Calculated properties

yttrium silver aluminum germanide (Y$_3$AgAl$_3$Ge$_2$) (P-62m), (10-10) surface, slab thickness = 18.1 Å; DFT-HSE06; theoretical E$_g$: 0.00 eV
calcium gold germanide (Ca$_4$Au$_2$Ge) (R-3m), (0001) surface, slab thickness = 16.5 Å; DFT-HSE06; theoretical E$_g$: 0.00 eV
Pd5AuIn2 (I4/mmm); DFT-PBEsol; theoretical E$_g$: 0.00 eV
Sc$_3$CuZn$_2$CdSi$_2$ (Amm2); r2SCAN-L; theoretical E$_g$: 0.00 eV